DFT results

| Formula | Space group | Method | Result |
|---|---|---|---|
| Cs2SbCl6 | I4_1/amd | HSE06 | calculated least direct gap 0.29 eV; calculated band gap with spin-orbit coupling 0.16 eV; calculated least direct gap with spin-orbit coupling 0.29 eV |
| LaCuMg2Se4 | Cmcm | HSE06 | calculated least direct gap 2.19 eV; calculated band gap with spin-orbit coupling 1.63 eV |
| C26H22CuN4O10 | P-1 | r2SCAN+rVV10 | calculated least direct gap 1.45 eV |
| Sr2PoBr2 | P-3m1 | HSE06 | calculated least direct gap 3.29 eV; calculated band gap with spin-orbit coupling 2.60 eV; calculated least direct gap with spin-orbit coupling 2.60 eV |
| Rb4CmF10 | P-1 | HSE06 | calculated least direct gap 1.23 eV; calculated band gap with spin-orbit coupling 1.26 eV |
| FeNbMoO6 | P4_2nm | HSE06 | calculated least direct gap 1.39 eV |
| Ag2HgSiSe2S2 | C2 | GW (G0W0@r2SCAN) | calculated least direct gap 1.48 eV; quasiparticle weight at valence top 0.75; quasiparticle weight at conduction bottom 0.78; calculated band gap with spin-orbit coupling 1.31 eV; calculated least direct gap with spin-orbit coupling 1.44 eV |
| FrOCN | Ima2 | HSE06 | calculated least direct gap 5.46 eV; calculated band gap with spin-orbit coupling 5.33 eV; calculated least direct gap with spin-orbit coupling 5.33 eV |